{"compound": "monoclinic HfO2", "space_group": "P21/c", "system": "Ni on Hf's site, charge +1, spin 1/2, about C1 symmetry, nucleus: Hf with 7 O at 2.04 to 2.37 Å, 2.37 Å from the atom with the most spin", "method": "r2SCAN on HSE06 geometries", "remark": "hardly checked against measurements for such a metal; a lower, rearranged state exists; the ground state is unsure; the isotropic part lacks core polarization", "isotropic hyperfine coupling constant of ¹⁷⁷Hf [MHz]": -11.3, "¹⁷⁷Hf dipolar HFC A_dip (A∥ = A_iso + 2A_dip) [MHz]": -0.48}
{"compound": "ordered Hf0.5Zr0.5O2", "space_group": "Pc, #7", "system": "Ge(Hf), polar orthorhombic phase, Hf and Zr in alternate (001) planes, charge -1, spin 1/2, about C1 symmetry, nucleus: Hf with 7 O at 2.07 to 2.26 Å, 3.49 Å from the atom with the most spin", "method": "HSE", "remark": "this charge is never the stable one; the isotropic part lacks core polarization", "isotropic hyperfine coupling constant of ¹⁷⁷Hf [MHz]": 7.45, "¹⁷⁷Hf dipolar HFC A_dip (A∥ = A_iso + 2A_dip) [MHz]": 0.93}
{"compound": "hafnon (HfSiO4)", "system": "V(O), charge -3, spin 1/2, about Cs symmetry, nucleus: Hf with 7 O at 2.09 to 2.38 Å and 1 Hf at 3.06 Å, 3.06 Å from the atom with the most spin", "method": "r2SCAN on HSE06 geometries", "remark": "hardly checked against measurements for such a metal; the state is in doubt; the orbital term is left out, and may be large; the isotropic part lacks core polarization", "isotropic hyperfine coupling constant of ¹⁷⁷Hf [MHz]": -29.0, "¹⁷⁷Hf dipolar HFC A_dip (A∥ = A_iso + 2A_dip) [MHz]": -1.77}